Formula & System & Functional & Remark & Initial-state indium 1s core-electron binding energy minus its mean value in the film without defects [eV] & Initial-state chemical shift of the In 1s XPS binding energy from the same atom's defect-free value [eV] \\
\hline
amorphous InGaZnO4 & In atom (bonded to 5 O; to 6 O without the defect; 2.48 Å from the defect) at an O vacancy holding one H (charge -1; as H on metal; the missing O was bonded to 1 In, 2 Ga and 1 Zn; nearest metals Zn at 1.8 Å, Ga at 2.2 Å, Ga at 2.4 Å, In at 2.5 Å and Ga at 2.9 Å) & r²SCAN & not checked against measurements; a learned potential made the glass; it may ionize in a larger cell; metals trap two of the electrons, and in HSE06 such forms are almost never as stable as charge +1; includes a lasting rearrangement of the glass; without the cell's charged background, about 0.2 eV higher per unit of positive charge; with the core hole its sign may differ & 0.16 & 0.41 \\
amorphous indium gallium zinc oxide with an atomic ratio of In:Ga:Zn = 10:1:1 & In atom (bonded to 6 O; 3.91 Å from the defect) at interstitial H (charge -1; as a hydroxyl; nearest metals Zn at 2.5 Å, In at 2.6 Å, In at 2.7 Å, In at 3.4 Å and In at 3.6 Å) & r²SCAN & not checked against measurements; a learned potential made the glass; it may ionize in a larger cell; metals trap two of the electrons, and in HSE06 such forms are almost never as stable as charge +1; includes a lasting rearrangement of the glass; without the cell's charged background, about 0.2 eV higher per unit of positive charge; with the core hole its sign may differ & -0.17 & 0.03 \\
amorphous indium gallium zinc oxide with an atomic ratio of In:Ga:Zn = 4:2:3 & In atom (bonded to 5 O; to 6 O without the defect; 2.60 Å from the defect) at an O vacancy (charge +2; the missing O was bonded to 4 In; nearest metals In at 2.3 Å, In at 2.3 Å, In at 2.6 Å, In at 2.6 Å and In at 3.3 Å) & r²SCAN & not checked against measurements; a learned potential made the glass; without the cell's charged background, about 0.2 eV higher per unit of positive charge; with the core hole its sign may differ & -0.04 & 0.42 \\
amorphous indium gallium zinc oxide with an atomic ratio of In:Ga:Zn = 4:1:1 & In atom (bonded to 6 O; 2.90 Å from the defect) at an O vacancy holding one H (charge -1; as H on metal; the missing O was bonded to 2 In and 1 Ga; nearest metals In at 1.7 Å, In at 1.8 Å, In at 2.1 Å, In at 3.0 Å and In at 3.6 Å) & r²SCAN & not checked against measurements; a learned potential made the glass; it may ionize in a larger cell; metals trap two of the electrons, and in HSE06 such forms are almost never as stable as charge +1; without the cell's charged background, about 0.2 eV higher per unit of positive charge; with the core hole its sign may differ & 0.52 & 0.17 \\
amorphous InGaO_x (In/Ga = 1/1) & In atom (bonded to 5 O and 1 H; to 5 O without the defect; 1.99 Å from the defect) at an O vacancy holding one H (charge +1; as H on metal; the missing O was bonded to 3 In; nearest metals In at 2.0 Å, In at 2.2 Å, In at 2.5 Å, Ga at 3.4 Å and In at 3.4 Å) & r²SCAN & not checked against measurements; a learned potential made the glass; without the cell's charged background, about 0.2 eV higher per unit of positive charge; with the core hole its sign may differ & 0.45 & 0.54 \\
amorphous indium gallium zinc oxide with an atomic ratio of In:Ga:Zn = 2:2:1 & In atom (bonded to 5 O; 3.14 Å from the defect) at interstitial H (charge -1; as H on metal; nearest metals In at 1.8 Å, In at 2.0 Å, Ga at 2.8 Å, In at 3.1 Å and Zn at 3.2 Å) & r²SCAN & not checked against measurements; a learned potential made the glass; usually not the lowest form at this charge; without the cell's charged background, about 0.2 eV higher per unit of positive charge; with the core hole its sign may differ & 0.18 & 0.12 \\
amorphous indium gallium zinc oxide with an atomic ratio of In:Ga:Zn = 3:1:1 & In atom (bonded to 5 O; 3.69 Å from the defect) at an O vacancy holding one H (charge -1; as H on metal; the missing O was bonded to 2 In and 1 Zn; nearest metals Ga at 1.1 Å, Zn at 1.8 Å, Zn at 2.0 Å, In at 3.3 Å and Zn at 3.4 Å) & r²SCAN & not checked against measurements; a learned potential made the glass; it may ionize in a larger cell; metals trap two of the electrons, and in HSE06 such forms are almost never as stable as charge +1; without the cell's charged background, about 0.2 eV higher per unit of positive charge; with the core hole its sign may differ & 0.04 & -0.10 \\
amorphous indium gallium zinc oxide with an atomic ratio of In:Ga:Zn = 1:2:1 & In atom (with a share of the trapped electrons; neighbours O at 2.23, 2.24 and 2.33 Å; nearest metal Zn at 3.00 Å; 2.3 Å from the defect) at an O vacancy holding one H (charge -1; as H on metal; the missing O was bonded to 3 In and 1 Ga; nearest metals Ga at 2.3 Å, In at 2.3 Å, In at 2.4 Å, In at 2.5 Å and Zn at 3.1 Å) & r²SCAN & not checked against measurements; a learned potential made the glass; it may ionize in a larger cell; metals trap two of the electrons, and in HSE06 such forms are almost never as stable as charge +1; includes a lasting rearrangement of the glass; without the cell's charged background, about 0.2 eV higher per unit of positive charge; with the core hole its sign may differ & 0.04 & -0.64 \\
amorphous indium gallium zinc oxide with an atomic ratio of In:Ga:Zn = 1:1:4 & In atom (bonded to 5 O; 3.76 Å from the defect) at an O vacancy holding one H (charge -1; as H on metal; the missing O was bonded to 1 Ga and 2 Zn; nearest metals Zn at 1.6 Å, Zn at 1.7 Å, Zn at 2.1 Å, Zn at 2.2 Å and Zn at 3.3 Å) & r²SCAN & not checked against measurements; a learned potential made the glass; it may ionize in a larger cell; metals trap two of the electrons, and in HSE06 such forms are almost never as stable as charge +1; includes a lasting rearrangement of the glass; without the cell's charged background, about 0.2 eV higher per unit of positive charge; with the core hole its sign may differ & 0.06 & 0.01 \\
amorphous In-Ga-Zn oxide (In:Ga:Zn = 2:1:2) & In atom (bonded to 6 O; 2.87 Å from the defect) at interstitial H (charge +1; as a hydroxyl; nearest metals In at 2.5 Å, Ga at 2.7 Å, In at 2.7 Å, In at 2.9 Å and Ga at 2.9 Å) & r²SCAN & not checked against measurements; a learned potential made the glass; without the cell's charged background, about 0.2 eV higher per unit of positive charge; with the core hole its sign may differ & 0.21 & 0.23 \\
amorphous InZnO_x (In/Zn = 1/1) & In atom (bonded to 5 O; 3.89 Å from the defect) at an O vacancy (charge 0; the missing O was bonded to 1 In and 3 Zn; nearest metals Zn at 1.4 Å, Zn at 1.8 Å, Zn at 1.9 Å, In at 2.3 Å and Zn at 3.0 Å) & r²SCAN & not checked against measurements; a learned potential made the glass; with the core hole its sign may differ & -0.21 & 0.13 \\
amorphous InGaO_x (In/Ga = 3/1) & In atom (bonded to 5 O; to 6 O without the defect; 2.77 Å from the defect) at interstitial H (charge +1; as a hydroxyl; nearest metals In at 2.7 Å, In at 2.8 Å, In at 2.8 Å, In at 3.0 Å and In at 3.0 Å) & r²SCAN & not checked against measurements; a learned potential made the glass; includes a lasting rearrangement of the glass; without the cell's charged background, about 0.2 eV higher per unit of positive charge; with the core hole its sign may differ & 0.31 & 0.08 \\